| Crystal | Symmetry | Functional | Result |
|---|---|---|---|
| rhombohedral LiRuF6 | #148 | DFT-HSE06 | calculated electronic band gap 3.63 eV |
| orthorhombic SrCu2SiSe4 | #40 | DFT-HSE06 | calculated direct band gap 2.60 eV; mass density 4.92 g cm⁻³ |